Task: estimate the r2SCAN+SOC result for a (100) slab of tetragonal YAu<sub>2</sub>Ga<sub>2</sub> (#139) (7.9 Å thick).
Answer: near-Fermi-level density of states (DOS, window half-width ≈ 0.2 eV) 0.538 states/eV per atom